Simulation summary

Q: What does PBE0-D3(BJ) give for gaseous [WEt5]2 (remark: a ground state's spin is unsure)?
A: The ET − ES is 2.4 kJ mol⁻¹.